First-principles data

Ge2Si (I4/mmm)
functional: r2SCAN
V/N: 18.9 Å³/atom

Ga6PN5 (P31m)
functional: r2SCAN
theoretical E_g: 1.77 eV